Computed values

## AcAlH6 (space group R-3m)
r²SCAN results
nearest neighbours (Al–H): 1.73 Å
nearest neighbours (Ac–H): 2.53 Å

## Sr2Ag2Sn (space group P4/mbm)
r²SCAN results
reflectance (450 nm): 48 %
reflectance (550 nm): 51 %
reflectance (633 nm): 59 %
reflectance (650 nm): 59 %

## K2NaRhCl6 (space group P-3m1)
r2SCAN+rVV10 results
quadrupole coupling size (Cl): 35.1 MHz
highest NQR line (Cl): 17.5 MHz

## nonacobalt octasulfide (space group Fm-3m)
r²SCAN results
elastic constant (C11): 221 GPa
elastic constant (C12): 63.4 GPa
elastic constant (C44): 68.1 GPa

## Sr4Zr4O11 (space group Pm)
r²SCAN results
electron mass (at 44° from c): 0.75 m_e
electron mass (at 44° from the normal to the bc plane): 1.1 m_e
electron mass (along b): 1.8 m_e

## YGeTe4 (space group Cmc2_1)
r2SCAN+rVV10 results
formation energy: -0.67 eV per atom

## KTlAl2Br8 (space group R-3)
r2SCAN shifted to the HSE06 gap + spin-orbit coupling results
onset of direct absorption at 1 per μm: 4.93 eV
computed onset above band gap: 0.03 eV
onset of direct absorption at 10 per μm: 5.03 eV
direct absorption at 589 nm: 0.00 per μm
efficiency of an ideal solar cell 0.5 μm thick by direct absorption: 0.0 %

## CaPa(PO4)2 (space group P-1)
r²SCAN results
energy above hull: 0.0 meV/atom
cohesive energy: 6.26 eV/atom
density: 5.40 g/cm³
formation energy with spin-orbit coupling: -3.095 eV/atom

## TiPt6Cu5 (space group Cmmm)
r²SCAN results
mean interband ε2 from 800 to 2500 nm: 44

## TlSrNpBr6 (space group P-31c)
r2SCAN+rVV10 shifted to the HSE06 gap results
onset of direct absorption at 1 per μm: 4.67 eV
computed onset above band gap: 0.90 eV
onset of direct absorption at 10 per μm: 4.93 eV
direct absorption at 589 nm: 0.00 per μm
efficiency of an ideal solar cell 0.5 μm thick by direct absorption: 0.0 %

## CsRbGa2Cl8 (space group R-3)
r2SCAN+rVV10 results
computed band gap: 5.31 eV

## HfPd9Al2 (space group P4/mmm)
r²SCAN results
interband ε2 (3 eV): 13
interband ε2 (5 eV): 7.0

## C10H12CoN6O6 (space group C2/c)
r2SCAN+rVV10 results
site moments (Co): 2.61 μB

## Tl4PaSe4 (space group C2/m)
r2SCAN+rVV10 results
net magnetic moment: 0.00 μB per atom

## Th2BeC2 (space group I4/mmm)
r²SCAN results
states at Fermi level with spin-orbit coupling: 0.53 per eV per atom

## C18H36B20Cu2 (space group P-1)
r2SCAN+rVV10 results
computed band gap: 3.26 eV